crystal	system	method	remark	result
InSb:Sc (F-43m, N_Sc = 4.5×10²⁰ cm⁻³, 3.12% of In sites)	periodically arranged neutral impurities, cell dimensions from r2SCAN+rVV10 for the undoped crystal, no spin-orbit interaction	HSE06 on r2SCAN geometries	not checked against measurements	shift of the valence band edge on doping (aligned at the host's cores) -0.074 eV; spectral weight kept by the valence band edge 95 %; share of the valence band edge on Sc 2.8 %; shift of the conduction band edge on doping (aligned at the host's cores) 0.088 eV; spectral weight kept by the conduction band edge 94 %; share of the conduction band edge on Sc 0.3 %
cubic In₂O₃ (space group Ia-3) in which Ti replaces 1.56% of the In atoms (4.8×10²⁰ cm⁻³)	neutral dopant in a periodic supercell, site coordinated by 6 O, undoped r2SCAN lattice parameters, site symmetry 2, without SOC	TASK on r2SCAN geometries	not checked against measurements; another form is close in energy, and other methods may prefer it	shift of the valence band edge on doping (aligned at the host's cores) -0.019 eV; spectral weight kept by the valence band edge 96 %; share of the valence band edge on Ti 0.0 %; shift of the conduction band edge on doping (aligned at the host's cores) -0.002 eV; spectral weight kept by the conduction band edge 99 %; share of the conduction band edge on Ti 0.3 %
3C-SiC (F-43m) with Se on 3.12% of the Si sites (1.5×10²¹ cm⁻³)	periodic array of neutral dopants, at the undoped r2SCAN lattice, site symmetry -43m, no spin-orbit coupling	TASK on r2SCAN geometries	not checked against measurements; another form is close in energy, and other methods may prefer it	shift of the valence band edge on doping (aligned at the host's cores) -0.100 eV; spectral weight kept by the valence band edge 99 %; share of the valence band edge on Se 0.5 %; shift of the conduction band edge on doping (aligned at the host's cores) -0.223 eV; spectral weight kept by the conduction band edge 97 %; share of the conduction band edge on Se 8.7 %
beryllium-doped germanium (Fd-3m) with a substitutional dopant concentration of 6.8×10²⁰ cm⁻³ (1.56 at.%)	regularly spaced neutral dopants, constrained to the pristine r2SCAN cell, no SO coupling, CBM assigned to the L point	LAK on r2SCAN geometries	not checked against measurements	shift of the valence band edge on doping (aligned at the host's cores) 0.151 eV; spectral weight kept by the valence band edge 97 %; share of the valence band edge on Be 2.0 %; shift of the conduction band edge on doping (aligned at the host's cores) 0.092 eV; spectral weight kept by the conduction band edge 97 %; share of the conduction band edge on Be 0.4 %
GaAs:B (F-43m, N_B = 6.9×10²⁰ cm⁻³, 3.12% of Ga sites)	periodic neutral impurities, r2SCAN lattice of the undoped host, spin-orbit coupling neglected	TASK on r2SCAN geometries	not checked against measurements	shift of the valence band edge on doping (aligned at the host's cores) 0.006 eV; spectral weight kept by the valence band edge 98 %; share of the valence band edge on B 0.4 %; shift of the conduction band edge on doping (aligned at the host's cores) -0.150 eV; spectral weight kept by the conduction band edge 82 %; share of the conduction band edge on B 4.3 %
cubic ZnS (F-43m) doped with Br on 6.25% of the S sites (1.6×10²¹ cm⁻³)	periodic neutral impurities, r2SCAN lattice of the undoped host, spin-orbit coupling neglected	HSE06 on r2SCAN geometries	not checked against measurements	shift of the valence band edge on doping (aligned at the host's cores) -0.108 eV; spectral weight kept by the valence band edge 95 %; share of the valence band edge on Br 2.2 %; shift of the conduction band edge on doping (aligned at the host's cores) -0.241 eV; spectral weight kept by the conduction band edge 95 %; share of the conduction band edge on Br 1.6 %
lead-doped silicon (Fd-3m) with a substitutional dopant concentration of 3.9×10²⁰ cm⁻³ (0.781 at.%)	periodic neutral impurities, r2SCAN lattice of the undoped host, spin-orbit coupling neglected	HSE06 on r2SCAN geometries	not checked against measurements	shift of the valence band edge on doping (aligned at the host's cores) 0.043 eV; spectral weight kept by the valence band edge 95 %; share of the valence band edge on Pb 3.6 %; shift of the conduction band edge on doping (aligned at the host's cores) -0.003 eV; spectral weight kept by the conduction band edge 99 %; share of the conduction band edge on Pb 1.3 %
Zn₂SnO₄ (P₄₁₂₂) with Ge replacing 12.5% of the Sn atoms, i.e. 1.5×10²¹ Ge atoms per cm³	periodic neutral impurities, r2SCAN lattice of the undoped host, spin-orbit coupling neglected	TASK on r2SCAN geometries	not checked against measurements	shift of the valence band edge on doping (aligned at the host's cores) 0.008 eV; spectral weight kept by the valence band edge 98 %; share of the valence band edge on Ge 0.1 %; shift of the conduction band edge on doping (aligned at the host's cores) -0.007 eV; spectral weight kept by the conduction band edge 100 %; share of the conduction band edge on Ge 3.1 %
Zn2SnO4 (P4122) with Zr on 12.5% of the Zn sites (3.1×10²¹ cm⁻³)	periodic array of neutral dopants, site beside 4 O, at the undoped r2SCAN lattice, site symmetry 1, no spin-orbit coupling	TASK on r2SCAN geometries	not checked against measurements; the host is distorted throughout the cell; another form is close in energy, and other methods may prefer it	shift of the valence band edge on doping (aligned at the host's cores) -0.072 eV; spectral weight kept by the valence band edge 71 %; share of the valence band edge on Zr 0.2 %
crystalline silicon (Fd-3m) doped to 1.5×10²¹ cm⁻³ with substitutional titanium (3.12 atomic percent)	periodic neutral impurities, r2SCAN lattice of the undoped host, spin-orbit coupling neglected	LAK on r2SCAN geometries	not checked against measurements	shift of the valence band edge on doping (aligned at the host's cores) -0.180 eV; spectral weight kept by the valence band edge 83 %; share of the valence band edge on Ti 24 %
MgZnO2 (Pmc21) with Ce on 6.25% of the Mg sites (1.3×10²¹ cm⁻³)	ordered alloy, periodic array of neutral dopants, at the undoped r2SCAN lattice, no spin-orbit coupling	LAK on r2SCAN geometries	not checked against measurements	shift of the valence band edge on doping (aligned at the host's cores) -0.050 eV; spectral weight kept by the valence band edge 93 %; share of the valence band edge on Ce 0.2 %; spin splitting of the valence band edge (minority minus majority) 0.000 eV; shift of the conduction band edge on doping (aligned at the host's cores) -0.007 eV; spectral weight kept by the conduction band edge 93 %
P63mc ZnO containing 2.6×10²¹ cm⁻³ of Tl_Zn substitutional defects (6.25% of Zn sites)	periodic neutral impurities, r2SCAN lattice of the undoped host, spin-orbit coupling neglected	TASK on r2SCAN geometries	not checked against measurements; its carriers are neither clearly free nor bound	shift of the valence band edge on doping (aligned at the host's cores) 0.026 eV; spectral weight kept by the valence band edge 88 %; share of the valence band edge on Tl 0.4 %; spin splitting of the valence band edge (minority minus majority) 0.026 eV
SiGe:Se (F-43m, N_Se = 3.7×10²⁰ cm⁻³, 1.56% of Si sites)	ordered alloy at its undoped r2SCAN lattice constants, regularly spaced neutral dopants with local -43m symmetry, without spin-orbit effects	DFT (r2SCAN)	not checked against measurements; its carriers are neither clearly free nor bound	shift of the valence band edge on doping (aligned at the host's cores) -0.045 eV; spectral weight kept by the valence band edge 98 %; share of the valence band edge on Se 0.9 %
Zn₂SnO₄ (P₄₁₂₂) with Si replacing 12.5% of the Zn atoms, i.e. 3.1×10²¹ Si atoms per cm³	neutral dopant in a periodic supercell, site coordinated by 4 O, undoped r2SCAN lattice parameters, site symmetry 1, without SOC	HSE06 on r2SCAN geometries	not checked against measurements; the host is distorted throughout the cell	shift of the valence band edge on doping (aligned at the host's cores) -0.017 eV; spectral weight kept by the valence band edge 60 %; share of the valence band edge on Si 0.1 %
Zn₂SnO₄ (P₄₁₂₂) doped with Ge on 6.25% of the Sn sites (7.7×10²⁰ cm⁻³)	periodic neutral impurities, r2SCAN lattice of the undoped host, spin-orbit coupling neglected	DFT (r2SCAN)	not checked against measurements	shift of the valence band edge on doping (aligned at the host's cores) 0.005 eV; spectral weight kept by the valence band edge 99 %; share of the valence band edge on Ge 0.0 %; shift of the conduction band edge on doping (aligned at the host's cores) -0.010 eV; spectral weight kept by the conduction band edge 100 %; share of the conduction band edge on Ge 1.5 %
2H-MoS₂:Nb (P63/mmc, [Nb] = 5.8×10²⁰ cm⁻³, 3.12% of Mo sites)	periodically doped bulk layered solid, neutral dopants, cell held at the pristine r2SCAN+rVV10 size and shape, no spin-orbit interaction	LAK on r2SCAN+rVV10 geometries	not checked against measurements	shift of the valence band edge on doping (aligned at the host's cores) 0.063 eV; spectral weight kept by the valence band edge 97 %; share of the valence band edge on Nb 2.4 %; shift of the conduction band edge on doping (aligned at the host's cores) 0.026 eV; spectral weight kept by the conduction band edge 97 %; share of the conduction band edge on Nb 0.4 %
CdTe:Al (F-43m, N_Al = 2.3×10²⁰ cm⁻³, 1.56% of Cd sites)	periodically arranged neutral impurities, cell dimensions from r2SCAN+rVV10 for the undoped crystal, no spin-orbit interaction	LAK on r2SCAN geometries	not checked against measurements	shift of the valence band edge on doping (aligned at the host's cores) -0.023 eV; spectral weight kept by the valence band edge 97 %; share of the valence band edge on Al 0.0 %; shift of the conduction band edge on doping (aligned at the host's cores) -0.047 eV; spectral weight kept by the conduction band edge 98 %; share of the conduction band edge on Al 1.4 %
P63mc GaN containing 1.2×10²¹ cm⁻³ of Sb_N substitutional defects (2.78% of N sites)	periodic neutral impurities, r2SCAN lattice of the undoped host, spin-orbit coupling neglected	DFT (r2SCAN)	not checked against measurements	shift of the valence band edge on doping (aligned at the host's cores) -0.154 eV; spectral weight kept by the valence band edge 76 %; share of the valence band edge on Sb 1.7 %; shift of the conduction band edge on doping (aligned at the host's cores) 0.043 eV; spectral weight kept by the conduction band edge 92 %; share of the conduction band edge on Sb 0.9 %